Computed values

- FE KNbO<sub>3</sub> (tetragonal, P4mm, (001) orientation) between the Ir-terminated faces of two IrAl(001) electrodes shorted together, t<sub>FE</sub> = 17 cation layers, NbO<sub>2</sub>-terminated, IrAl (CsCl type) strained to the FE lattice, sharp interfaces, single domain: LDA on r²SCAN+rVV10 geometries (remark: the same calculation in HSE06 missed its lab check; the electrode is strained by up to 6.1%; sensitive to the k-mesh; carriers spilled into the film in r2SCAN+rVV10, so barriers and fields reflect a pinned band edge, not the interface) electron injection barrier at the electrode from which the polarization points away 0.03 eV, Schottky barrier for electrons Φ<sub>Bn</sub> (P toward the contact) -0.53 eV, Φ<sub>p</sub> (P pointing away from the interface) 1.49 eV, hole Schottky barrier height with polarization pointing toward the interface 2.05 eV
- elementary step CH<sub>3</sub>CH(C)OH* + * → CH<sub>3</sub>CHC* + OH* on Co(0001): RPBE//rev-vdW-DF2 (remark: not checked against measurements) surface reaction energy ΔE, each adsorbate in its own cell -0.44 eV
- ZrCl<sub>4</sub> on Si(100)-(2×1) with each dimer atom capped by a single H, 0.85 intact molecules per nm²: r²SCAN+rVV10 surface deformation energy 0.03 eV, adsorbate contribution to the deformation energy 0.09 eV, adsorbate-surface interaction energy E<sub>int</sub> at the adsorbed geometry -0.59 eV, non-local dispersion part of the adsorption energy -0.35 eV, ΔE<sub>ZPE</sub> on adsorption 0.01 eV, maximum harmonic frequency of the adsorbate 412 cm⁻¹
- EtCOOH adsorbed on Ir(111), with a quarter layer of O in fcc hollows (2×2), coverage 0.98 per nm², reacted: split into C3H5O (on Ir and O) and OH (on Ir), 1 C-O bond opened: vdW-DF2 (remark: not checked against measurements; other products may be lower) reactive chemisorption energy, gas-phase reference (negative = exothermic) -0.87 eV
- the gas-phase dissociation InH(NH2) → InH + NH2: CCSD(T)//ωB97X-D3(BJ) (remark: not checked against measurements) dissociation energy at 0 K 1.61 eV
- gallium zinc oxide (amorphous, 5 Ga per 1 Zn), Ga atom (neighbours O at 1.84, 1.86, 1.87 and 1.89 Å; nearest metal Ga at 3.00 Å; 4.53 Å from the defect) at an O vacancy holding one H (charge 0; as H on metal; the missing O was bonded to 3 Ga; nearest metals Ga at 1.7 Å, Ga at 2.2 Å, Ga at 2.4 Å, Ga at 3.1 Å and Zn at 3.5 Å): HSE06 on r²SCAN geometries (remark: not checked against measurements; a learned potential made the glass; this method's Ga and In couplings were 30 to 70% too small in two measured radicals; the isotropic part lacks core polarization; this form is never the stable one in HSE06) ⁶⁹Ga isotropic hyperfine coupling constant 83.0 MHz, ⁶⁹Ga principal HFCC (smallest in magnitude) 79.0 MHz, intermediate-magnitude ⁶⁹Ga A-tensor principal component 79.0 MHz, largest-magnitude principal value of the ⁶⁹Ga hyperfine tensor 89.0 MHz
- hydroxylated monoclinic HfO2(-111), with 2.3 terminal OH and 2.3 bridging OH per nm², band of the bend of OH bonded to two Hf (the highest in wavenumber of 4 such; one mode per cell) at the reacting site before the step (O)2HfCl2* + H2O → (O)2HfCl(OH)* + HCl (earlier: HfCl4 binds at O-H and loses Cl as HCl, then the grafted group loses Cl as HCl to another O-H), 1.3 nm² cell: r²SCAN+rVV10 (remark: such values missed their lab check in r2SCAN+rVV10) harmonic frequency 1050 cm⁻¹, harmonic frequency with H replaced by D 763 cm⁻¹
- AlH(CH<sub>3</sub>) on Al/Co-terminated CoAl(110): RPBE//rev-vdW-DF2 (remark: the same calculation in rev-vdW-DF2 missed its lab check) formation energy from bulk Al and gaseous CH<sub>4</sub> -1.12 eV
- amorphous In-Zn oxide (In:Zn = 1:2), O atom (neighbours Zn at 1.96 Å (which has 4 O), Zn at 2.00 Å (5 O), In at 2.19 Å (6 O), In at 2.31 Å (6 O); H at 2.23 Å; 2.23 Å from the defect) at interstitial H (charge 0; as H on metal; nearest metals Zn at 1.7 Å, In at 2.1 Å, In at 2.5 Å, Zn at 2.9 Å and Zn at 3.0 Å): HSE06 on r²SCAN geometries (remark: a learned potential made the glass; the structure isn't a minimum in HSE06; this form is never the stable one in HSE06) s-projected atomic spin population (PAW sphere) 0.006 electrons, p-projected spin density integrated over the atomic PAW sphere 0.154 electrons
- a-InGaZnO (In:Ga:Zn = 5:1:3), O atom (neighbours Zn at 1.97 Å (which has 4 O), Zn at 2.03 Å (4 O), In at 2.14 Å (5 O), In at 2.19 Å (5 O)), defect-free quenched configuration #3, spectral broadening 1 eV, measured ZnO peak used as the energy calibration standard: LAK with a full core hole on r²SCAN geometries (remark: such values missed their lab check; a learned potential made the glass) E<sub>onset</sub> (O K-edge, σ = 0.25 Mb) 531.77 eV, centre of gravity of the oxygen K-edge X-ray absorption spectrum over 528–548 eV 538.52 eV, O K-edge NEXAFS peak position (1st of 3) 533.3 eV, O K-edge NEXAFS peak energy (2nd peak out of 3) 538.3 eV, E<sub>peak</sub> (O K-edge absorption, peak 3 of 3) 545.8 eV
- gaseous ScCl⁺, doublet, cation of: scandium monochloride: ωB97X-D3(BJ) Hirshfeld atomic charge of Sc 1.16 e, Hirshfeld atomic charge of Cl -0.16 e, Hirshfeld spin population on the Sc atom 1.00, Hirshfeld spin population on the Cl atom 0.00
- dissociative (e,2e) ionization of gas-phase (CF<sub>3</sub>)<sub>2</sub>CHOH to CF<sub>3</sub>⁺ and neutral CF<sub>3</sub>CHOH, parent molecule: hexafluoroisopropanol: B2GP-PLYP-D3(BJ)//ωB97X-D3(BJ) (remark: this method's mean absolute error is over its lab check's limit) thermodynamic threshold energy at 0 K 12.75 eV
- clean W(110) surface, reaction Mo(NtBu)2(NMe2)2 → Mo(NtBu)2(NMe2)* + NMe2* (Mo(NtBu)2(NMe2)2 = bis(tert-butylimido)bis(dimethylamido)molybdenum) at a full inhibitor layer of trimethoxy(propyl)silane (bound by Si(nPr)(OMe)3 → SiC5H13O2* + CH2O* + ½ H2; 2.0 per nm²), less one molecule per cell,, surface cell area 1.48 nm², p = 10 Pa: transition-state theory on r²SCAN+rVV10 (remark: not checked against measurements; a higher saddle may lie on the way; an unconfirmed saddle; the product can fall back, so it assumes a further step that takes 1 s; the reference layer relaxed to a lower form; with estimated vibrations) base-10 logarithm of the per-site net rate in s⁻¹ at 150 °C, assuming no competing reactions 0.0, base-10 logarithm of the per-site net rate in s⁻¹ at 250 °C, assuming no competing reactions -0.2, base-10 logarithm of the per-site net rate in s⁻¹ at 350 °C, assuming no competing reactions -3.0
- bond scission of adsorbed BHF<sub>2</sub> that gives BHF* and F* on molybdenum (111): harmonic transition-state theory on optB88-vdW//rev-vdW-DF2 (remark: the same calculation in rev-vdW-DF2 missed its lab check on barriers) decadic logarithm of the forward rate coefficient in s⁻¹ at 200 °C 9.1, decadic logarithm of the forward rate coefficient in s⁻¹ at 300 °C 9.8, decadic logarithm of the forward rate coefficient in s⁻¹ at 400 °C 10.2, log10 of the site-normalized backward rate constant in s⁻¹ at unit coverages, 300 °C 6.8, log10 of the reactive uptake coefficient per gas-surface collision at T = 300 °C 0.0
- amorphous InGaZnO4 of low density (5.24 g/cm³), O atom (of a hydroxyl; neighbours Zn at 2.01 Å (which has 4 O), Zn at 2.10 Å (4 O), Zn at 2.19 Å (4 O); H at 0.988 Å; 0.99 Å from the defect) at interstitial H (charge -1; as a hydroxyl; nearest metals Zn at 2.4 Å, Zn at 2.5 Å, Zn at 2.6 Å, In at 3.1 Å and Ga at 3.3 Å): HSE06 on r²SCAN geometries (remark: such values missed their lab check; a learned potential made the glass; metals trap two of the electrons, and in HSE06 such forms are almost never as stable as charge +1; includes a lasting rearrangement of the glass) ¹⁷O NMR quadrupolar coupling parameter C_Q -4.77 MHz, quadrupolar asymmetry 0.86
- InCu<sub>4</sub>Ca in #216: LAK (remark: not checked against measurements) Fermi surface area (both spin channels included) 25.6 Å⁻², v<sub>F</sub> (Fermi-surface average) 6.16 ×10⁵ m/s, N(E<sub>F</sub>) 0.472 states/(eV atom)
- (22-45) twin in WC-type MoP: GGA-PBEsol (remark: not checked against measurements) work of separation (W<sub>sep</sub>) 3.34 J/m^2
- aqueous cleavage of the Si-H bond of SiH-H on an edge of a ten-atom cage cut from silicon and capped with H, as on a (100) face (a cluster model of silicon) by HF, plus 3 explicit H2O, etchant conc. 1 M, proceeding associatively: LC-ωPBE-D3(BJ)/SMD//B3LYP-D4 (remark: this method missed its lab check) Gibbs energy change ΔG for forming the prereaction complex from the separated reactants at 25 °C 26.1 kJ mol⁻¹, Gibbs energy of the addition intermediate at 25 °C measured from the isolated reactants 85.7 kJ mol⁻¹, Gibbs free energy of TS2 (Si–H bond cleavage with H transfer) relative to the separated reactants at 25 °C 80.6 kJ mol⁻¹, Gibbs free energy change from the separated reactants to the product complex at 25 °C -20.0 kJ mol⁻¹
- aluminum and niobium co-doped HfO<sub>2</sub>, monoclinic P21/c polymorph, 6.25% and 6.25% of cation sites respectively, fully relaxed, single Hf<sub>28</sub>Al<sub>2</sub>Nb<sub>2</sub>O<sub>64</sub> SQS: GGA-PBEsol (remark: not checked against measurements) total energy relative to the ferroelectric orthorhombic phase (Pca21) -60.2 meV per formula unit
- gaseous WCl5⁺, singlet, cation of: tungsten pentachloride: ωB97X-D3(BJ) energy of zero-point vibrations 0.204 eV, lowest harmonic vibrational frequency 59 cm⁻¹, ω<sub>max</sub> (harmonic) 474 cm⁻¹
- [Zr(C<sub>2</sub>F<sub>3</sub>O<sub>2</sub>)(OH)<sub>3</sub>(H<sub>2</sub>O)<sub>2</sub>]⁰(aq), distorted octahedral, singlet, ligand bound by 1 carboxyl O; ligand, in any protonation state: trifluoroacetate: B3LYP-D4/C-PCM with no outer waters Zr–O(carboxyl) distance 2.235 Å, minimum Zr–OH bond distance 1.991 Å, longest Zr–OH bond length 1.996 Å, min. Zr–water bond length 2.297 Å, Zr–H2O bond length (max) 2.343 Å
- clean RuAl(110) surface, Si atom (bonded to H and 3 Cl) of intact adsorbed SiHCl3, surface coverage 1.00 nm⁻²: r²SCAN ΔSCF on r²SCAN+rVV10 geometries (remark: its lab check passed, but had no case like this; at best metastable, as a reacted form is lower) binding energy E<sub>b</sub> of the silicon 2p3/2 level with respect to the Fermi energy after calibration to one experimental line 103.02 eV
- gaseous CHF2OCH3, name: difluoromethyl methyl ether: B2GP-PLYP-D3(BJ)//ωB97X-D3(BJ) vertical ionization energy 11.86 eV, adiabatic ionization energy 11.08 eV
- Ba-doped, O-deficient tetragonal Hf<sub>0.5</sub>Zr<sub>0.5</sub>O<sub>2</sub> (P42/nmc) with Ba on 3.12% of cation sites and compensating vacancies on 1.56% of O sites, fully relaxed, single Zr<sub>16</sub>Hf<sub>15</sub>BaO<sub>63</sub> SQS: r²SCAN+rVV10 (remark: the tetragonal cell is distorted, and is tetragonal only on average) mean Born effective charge on Ba atoms 2.80 e, mean Born effective charge on Hf atoms 5.25 e, mean Born effective charge on Zr atoms 5.39 e, mean Born effective charge on O atoms -2.66 e